crystal & space group & system & theory & remark & highest phonon wavenumber at q = 0 (without LO–TO splitting) [cm^-1] \\
\hline
TiGe & P213 & on the lattice of CrGe & GGA-PBEsol & without LO-TO splitting & 412 \\
Ba₃ZnO & Pm-3m & - & r²SCAN & without LO-TO splitting & 157 \\